Computed values

| formula | method | VBM of the film relative to the substrate [eV] | CBM of the film relative to the substrate [eV] |
|---|---|---|---|
| tetragonal MgF2(100)/tetragonal LuPO4(110) heterojunction, coincidence cell 2 | r2SCAN+rVV10 with HSE06 band edges | -2.44 | -1.10 |